crystal & space group & case & theory & remark & result \\
\hline
In monomer on W(110) & - & - & r²SCAN+rVV10 & - & distance to the nearest W atom (at its lowest site) 2.79 Å; height above the clean surface's outermost atom (at its lowest site) 2.25 Å; Bader charge (at its lowest site) 0.11 e; magnitude of its Hirshfeld spin moment (at its lowest site) 0.00 μB \\
Ni$_3$Si (trinickel silicide) & Pm-3m & iridium diffusion via vacancies, Ni-site substitutional–vacancy pair, vacancy also on the Ni site & RPBE on r²SCAN geometries & not checked against measurements; activation energies built on it missed their lab check & migration barrier (in all three dimensions) 1.23 eV; top of the highest hop in which the guest moves (above the lowest guest-vacancy pair) 1.23 eV \\
quartz (silica) & P3$_2$21 & defect pair of a gallium-on-silicon substitution and an arsenic-on-silicon substitution (GaSi–AsSi), charge -1, spin 1/2, about C1 symmetry, nucleus: Si with 4 O at 1.60 to 1.63 Å, 2.96 Å from the atom with the most spin & PBEsol on HSE06 geometries & this charge is never the stable one; the isotropic part lacks core polarization & isotropic ²⁹Si hyperfine coupling a 10.6 MHz; axial ²⁹Si hyperfine coupling b (A∥ = a + 2b) -0.60 MHz \\
tetragonal tin monoxide & - & defect pair of the hydrogen interstitial and a nitrogen-on-oxygen substitution (H$_{i}$–N$_{O}$), charge 0, atom: O with 4 Sn at 2.10 to 2.26 Å, 4.0 Å from the defect & r²SCAN ΔSCF & such values missed their lab check & core-level O 1s binding-energy shift (relative to the perfect crystal) 0.34 eV; initial-state part of the O 1s shift (relative to the perfect crystal) 0.26 eV; final-state (screening) part of the O 1s shift (relative to the perfect crystal) 0.08 eV \\
β-Si3N4(0001) with 6.0 NH2 and 6.0 NH per nm² & - & reaction N-H* + SiH3Me → N-SiH2Me* + H2 (first ligand exchange), 1.50 nm² cell & HSE06-D3(BJ)//r²SCAN+rVV10 with a ωB97M-V cluster correction & r2SCAN+rVV10 missed its lab check on barriers & activation barrier (from the adsorbed state) 1.55 eV; transition-state energy (relative to the separated reactants) 1.22 eV; reverse barrier (from the adsorbed products) 2.00 eV; overall barrier (largest rise from any state to a later one, desorption included) 1.55 eV \\
cubic yttrium oxide & - & defect pair of a silicon-on-yttrium substitution and a germanium-on-yttrium substitution (SiY–GeY), charge-state-specific ground-state geometry & DD-r²SCAN & not checked against measurements & relaxation volume (charge +2, Fermi level at the valence band top) -23.7 Å³; relaxation volume (charge +2, Fermi level at the conduction band bottom) -14.3 Å³; slope of the formation energy with tensile biaxial strain in the (001) plane (charge +2, Fermi level at the valence band top, minimum over orientations) 114 meV/%; slope of the formation energy with tensile biaxial strain in the (001) plane (charge +2, Fermi level at the valence band top, maximum over orientations) 322 meV/%; slope of the formation energy with tensile strain under uniaxial stress along [110] (charge +2, Fermi level at the valence band top, minimum over orientations) -13 meV/%; slope of the formation energy with tensile strain under uniaxial stress along [110] (charge +2, Fermi level at the valence band top, maximum over orientations) 147 meV/% \\
PtAl$_2$ (platinum dialuminide) & Fm-3m & boron interstitial (B$_{i}$), ground-state site, B displaces host Pt from its site, 8-fold Al coordination, ejected Pt off the lattice & r2SCAN meta-GGA & - & vibrational energy ħω of B in the fixed host (lowest of three modes) 45 meV; vibrational energy ħω of B in the fixed host (middle of three modes) 46 meV; vibrational energy ħω of B in the fixed host (highest of three modes) 46 meV \\
4H-silicon carbide & - & defect pair of a phosphorus-on-silicon substitution and a chlorine-on-carbon substitution (PSi–ClC), 4H polytype, charge -1, spin 1/2, on the hexagonal site of C and the quasi-cubic site of Si, about C1 symmetry, nucleus: Si with 4 C at 1.88 to 1.90 Å, 2.67 Å from the atom with the most spin & DD-PBE0 on HSE06 geometries & the isotropic part lacks core polarization & isotropic ²⁹Si hyperfine coupling a -2.77 MHz; axial ²⁹Si hyperfine coupling b (A∥ = a + 2b) -2.00 MHz \\
gas-phase reaction ZnCl2(NCMe) → ZnCl2 + MeCN & - & NCMe: acetonitrile & a collision-limit estimate on ωB97M(2)//PBE0-D3(BJ) & not checked against measurements & log10 of an upper bound on the high-pressure rate constant in s⁻¹ (200 °C) 9.0; log10 of an upper bound on the high-pressure rate constant in s⁻¹ (300 °C) 10.1; log10 of an upper bound on the high-pressure rate constant in s⁻¹ (400 °C) 11.0 \\
gaseous SiCpH & - & name: (cyclopentadienyl)hydridosilicon & G0W0@ωB97X-D3(BJ)//ωB97X-D3(BJ) & not checked against measurements & binding energy of occupied level 11 (counted from the highest, with levels of like energy grouped) 22.9 eV; binding energy of occupied level 12 (counted from the highest, with levels of like energy grouped) 27.3 eV \\
baddeleyite (zirconia) & - & sulfur-on-oxygen substitution (SO), charge +3, spin 1/2, on the O site with 3 Zr at a mean 2.09 Å, about C1 symmetry, nucleus: O with 4 Zr at 2.12 to 2.31 Å, 2.89 Å from the atom with the most spin & DD-PBE0 on HSE06 geometries & this charge is never the stable one & isotropic ¹⁷O hyperfine coupling a -5.58 MHz; axial ¹⁷O hyperfine coupling b (A∥ = a + 2b) -3.82 MHz; quadrupole coupling eQVzz/h of ¹⁷O -0.68 MHz; net spin on the atom (in its Voronoi cell) 0.025 electrons \\
H atom in an interstitial position near the boundary between monoclinic ZrO$_2$(001) and amorphous SiO$_2$ & - & z = 0.7 Å into a-SiO$_2$ (z = 0 at interface 1), nearest bonded atoms 1 O at q = +1 and 1 Si at q = -1 & TASK & one site in one model; shallow levels aren't counted; its depth differs with its charge & stable charge with the Fermi level at the VBM of monoclinic ZrO2 1 e; stable charge with the Fermi level at the CBM of monoclinic ZrO2 -1 e \\
reaction Ti(N(CH3)2)3(Cp)* → Ti(CH3NCH2)(N(CH3)2)2(Cp)* + H* on Si-terminated C54-TiSi2(111) precovered with 4.4 I per nm² & - & slab cell with a surface area of 1.82 nm² & harmonic transition-state theory on r²SCAN+rVV10//rev-vdW-DF2 & the same calculation in rev-vdW-DF2 missed its lab check on clean surfaces' barriers; may be too fast, as any rise to the separated fragments isn't counted & log10 of the forward rate constant in s⁻¹ (200 °C) 4.4; log10 of the forward rate constant in s⁻¹ (300 °C) 5.6; log10 of the forward rate constant in s⁻¹ (400 °C) 6.4; log10 of the reaction probability per collision from the gas (300 °C, if the layer doesn't block it) -7.8 \\
additional platinum atom in the amorphous Si$_3$N$_4$ matrix & - & charge state 0, averaged over the lowest-energy site in each cell & HSE06 on r²SCAN geometries & not checked against measurements; a learned potential made the glass; the guest binds to a flaw of the glass in some cells; the glass settled further in some cells & solution energy (against a free Pt atom) -3.74 eV \\
amorphous Ga-Zn oxide (Ga:Zn = 1:1) & - & Ga atom (bonded to 4 O; 2.82 Å from the defect) at interstitial H (charge +1; as a hydroxyl; nearest metals Zn at 2.5 Å, Ga at 2.5 Å, Zn at 2.5 Å, Zn at 2.6 Å and Ga at 2.8 Å) & LAK on r²SCAN geometries & such values missed their lab check; a learned potential made the glass; includes a lasting rearrangement of the glass & quadrupole coupling C_Q of ⁷¹Ga 18.2 MHz \\
InGaZnO4 (R3m) with Pb on 11.1% of the In sites (1.4×10²¹ cm⁻³) & - & crystal with Ga and Zn in separate layers, periodic array of neutral dopants, at the undoped r2SCAN lattice, no spin-orbit coupling & r2SCAN meta-GGA & not checked against measurements; a negative gap means that bands overlap; its carriers are neither clearly free nor bound & computed gap between the doped cell's filled and empty bands (at the sampled k-points) -0.255 eV \\
IrSi (iridium monosilicide) & Pnma & sulfur interstitial migration, kick-out of Si by S, highest saddle point for 3D diffusion, S coordinated by 2 Si and 3 Ir & r2SCAN meta-GGA & - & Bader charge of S -1.02 e; Bader volume of S 14.6 Å³ \\
As vacancy near the Al$_2$O$_3$/GaAs(001) interface with As termination & - & 9.4 Å into the GaAs from interface 1, the upper As-terminated (001) face of GaAs against Al2O3, at a site bonded to 4 Ga & HSE06 hybrid DFT & one site in one model; a metastable level; the defect moves or rebonds away from this site; not converged with the cell's size; this method missed its lab check & transition level above valence band of amorphous Al2O3 (-2/-3) 4.61 eV; transition level below conduction band of amorphous Al2O3 (-2/-3) 0.83 eV \\
the reaction CH3CH2I* → CH2CH2I* + H* on Mo(110) precovered with 5.3 I per nm² & - & 1.12 nm² cell & RPBE//rev-vdW-DF2 & the barrier may be too high, as the path starts above the reactants' lowest state; any barrier to entering the layer is left out; the saddle is mainly another motion than the bond's breaking; further bonds break past the saddle & energy of the transition state relative to the gas-phase reactant 1.19 eV \\
gas-phase DEA of SnF(hmds) with loss of a neutral bis(trimethylsilyl)aminyl radical to give SnF⁻ & - & hmds: bis(trimethylsilyl)amido & PBE0-D3(BJ)//ωB97X-D3(BJ) & not checked against measurements & thermochemical threshold energy at 0 K 2.32 eV \\
Si-site Ti near the boundary between SiO$_2$ and polar-face 4H-SiC & - & SiC side of interface 2 between C-face 4H-SiC(000-1) and SiO$_2$, depth 1.3 Å, site with bonds to 4 C & r2SCAN meta-GGA & one site in one model; includes a wider rearrangement of the stack & effective correlation energy U (charge +1) 1.06 eV \\
amorphous HfO2 on monolayer WSe2 & - & O atom (bonded to 3 Hf at 1.97 to 2.20 Å; 5.0 Å from the defect's centre; 3.3 Å into the amorphous HfO2 from the interface) at a Se vacancy with added 2 F (charge -2; 1.2 Å into the monolayer WSe2 from the interface) in a stack & HSE06 ΔSCF on HSE06+D3(BJ) geometries & atoms' shifts narrowly missed their lab check; one small model of the interface & core-level O 1s binding-energy shift (relative to the same atom without the defect) -0.77 eV \\
Gd-doped polar orthorhombic ZrO$_2$ (Pca2₁) with Gd on 12.5% of cation sites and charge-compensating vacancies on 3.12% of O sites & - & film orientation (001), biaxial strain +2%, one Zr$_{28}$Gd$_4$O$_{62}$ SQS, switching path: uniform, polar ↔ spacer layer swap & r²SCAN+rVV10 & a more distorted form of the stress-free polar phase is lower & mean travel of the anions relative to the cations 0.452 Å; effective charge of an anion over its travel -1.91 e \\
CH3CH2C(O)CHCCCH adsorbed on Ir(100) & - & - & rev-vdW-DF2 & - & net Bader charge on the adsorbate -0.81 e; work function change on adsorption (one adsorbate per 1.19 nm²) -0.85 eV; highest harmonic wavenumber of the adsorbate 3126 cm-1 \\